Calculated properties

LiNbO3-type TiMgO3 was studied in DFT (PBEsol), where its C13 equals 97.77 GPa, its C33 equals 265.2 GPa, its C44 equals 73.33 GPa and its Poisson's ratio (Hill) equals 0.289.